Calculated properties

We ran DFT (r2SCAN) on Li4P2Ra (R-3m) and found that its electron eff. mass (ab plane) is 0.46 m_0 and its electron effective mass along the c axis is 0.37 m_0.
We ran DFT (r2SCAN) on AsSbSc4Se2 (P2/m) and found that its formation energy is -1.59 eV atom⁻¹.
We ran DFT (r2SCAN) on ordered Cu4Te0.5S2.5 (F-43m) and found that its Fermi-level density of states is 0.29 per eV per atom.
We ran DFT (r2SCAN) on La2MgO6Zr (R-3) and found that its Mg–O nearest-neighbor distance is 2.08 Å, its Zr–O nearest-neighbor distance is 2.08 Å and its La–O nearest-neighbor distance is 2.37 Å.
When VSe2 (vanadium diselenide) (Fmm2) is calculated with r²SCAN+rVV10, the average QTAIM charge of V is 1.36 e and the average QTAIM charge of Se is -0.68 e.
We ran DFT (r2SCAN) on BiCSbSc4 (Cmcm) and found that its Sc 3d electron count per atom (filled states) is 1.9, its EF-referenced center of mass of the occupied Sc 3d partial DOS is -2.54 eV, its C 2p electron count per atom (filled states) is 3.5, its EF-referenced center of mass of the occupied C 2p partial DOS is -3.20 eV, its Bi 6s electron count per atom (filled states) is 1.7 and its EF-referenced center of mass of the occupied Bi 6s partial DOS is -11.82 eV.
When Mn2Sc6Zn (Immm) is calculated with DFT (r2SCAN), the net magnetization is 0.47 μB per atom.
We ran DFT (r2SCAN) on Bi2IrO8Y (Cmmm) and found that its avg. Bader vol. (Y) is 12.8 Å³, its avg. Bader vol. (Bi) is 15.7 Å³, its avg. Bader vol. (Ir) is 11.4 Å³ and its avg. Bader vol. (O) is 14.2 Å³.
We ran DFT (r2SCAN) on AgBa6InPt (P312) (remark: metallic, and in good metals electrons carry most of the heat) and found that its bulk/shear modulus ratio is 2.50, its longitudinal speed of sound is 2.34 km/s, its transverse wave speed cT is 1.20 km/s, its average elastic wave velocity vm is 1.34 km/s, its Debye temp. is 108 K and its minimum lattice contribution to the thermal conductivity is 0.19 W/mK.
We ran DFT (r2SCAN) on NbO6PaSr (P-31c) and found that its Vzz(Nb) is 3.57 ×10²¹ V/m², its η of the EFG at Nb is 0.00, its Nb quadrupolar coupling magnitude is 27.6 MHz, its maximum niobium nuclear quadrupole resonance (NQR) frequency is 4.60 MHz, its Vzz(O) is 0.88 ×10²¹ V/m² and its η of the EFG at O is 0.81.
When As2CsH2O8Sc (P-1) is calculated with r²SCAN shifted to the HSE06 gap, the refractive index extrapolated to infinite wavelength is 1.68, the ε∞ is 2.81, the n at 589 nm is 1.70, the long-wavelength birefringence is 0.039, the birefringence at 589 nm is 0.041 and the constringence is 53.
When GeMg5Y6 (Cmmm) is calculated with DFT (r2SCAN), the avg. Bader vol. (Y) is 22.3 Å³, the avg. Bader vol. (Mg) is 28.9 Å³ and the avg. Bader vol. (Ge) is 39.0 Å³.